First-principles data

* W$_{6}$B$_{2}$Se$_{6}$S$_{9}$ (P31m, no. 157): r2SCAN+rVV10 formation energy -0.67 eV per atom
* Bi$_{2}$O$_{3}$ (C2/c, no. 15): r2SCANh formation energy -1.20 eV per atom [experiment: Bi2O3 (P21/c): formation enthalpy = -577.4 kJ/mol, or -1.197 eV/atom (298 K)]
* SiS$_{2}$F$_{12}$ (R$\bar{3}$m, no. 166): HSE06+D3 formation energy -2.22 eV per atom
* Mn3Fe2N3 (I4/mmm): r²SCAN formation energy -0.40 eV per atom
* ZnCuYAs2 (P3m1): r²SCAN formation energy -0.81 eV per atom
* Ga2O3 (Cmc21): r²SCAN formation energy -1.99 eV per atom [experiment: Ga2O3 (β, monoclinic, C2/m): formation enthalpy = -1089.1 kJ/mol]
* Y$_{2}$TeI$_{2}$ (R$\bar{3}$m, no. 166): r2SCAN+rVV10 formation energy -1.51 eV per atom
* BiAuO$_{2}$ (Pnma, no. 62): r²SCAN formation energy -0.80 eV per atom
* MnOs$_{2}$Al$_{3}$Ge$_{2}$ (P4/mmm, no. 123): r²SCAN formation energy -0.31 eV per atom
* Fe$_{7}$Co (Im$\bar{3}$m, no. 229): r²SCAN formation energy -0.06 eV per atom
* CsRbMgGeTe$_{4}$ (I222, no. 23): r2SCAN+rVV10 formation energy -0.87 eV per atom
* MgMo2O5 (Cmcm): r2SCAN+U formation energy -2.21 eV per atom